According to DFT (PBEsol), ordered Mg0.5Hg0.5S in No. 8 has a directional harmonic mean hole mass ⟨1/m_h*⟩⁻¹ of 1.145 m₀, a shear modulus (VRH average) of 21.63 GPa, an isotropic Young's modulus in the Voigt–Reuss–Hill (VRH) scheme of 57.52 GPa, a ν_H of 0.330 and a longitudinal sound velocity v_l (polycrystalline) of 3.922 km/s. According to r²SCAN+SOC, Mg6S5Se in P-3m1 has a directional harmonic mean hole mass ⟨1/m_h*⟩⁻¹ of 0.547 m₀. At the DFT (PBEsol) level, Cd4Zn3S7 in No. 160 shows a directional harmonic mean hole mass ⟨1/m_h*⟩⁻¹ of 0.392 m₀, a shear modulus (VRH average) of 22.26 GPa, an isotropic Young's modulus in the Voigt–Reuss–Hill (VRH) scheme of 60.07 GPa, an elastic stiffness constant C11 of 98.82 GPa and an elastic stiffness constant C12 of 48.30 GPa. At the DFT (LDA) level, GaAl2N3 in No. 119 (-2% biaxial strain in the (001) plane) (remark: doubtful) shows a directional harmonic mean hole mass ⟨1/m_h*⟩⁻¹ of 0.631 m₀.